MgBe3Ge4P8 (space group C2, #5)
functional: GGA-PBEsol
harmonic mean of the directional hole effective masses: 0.305 m_0
median of the optical transition energies: 4.294 eV
MgGeP2–BeGeP2 mixing energy (I-42d endmembers as reference): 39.14 meV per atom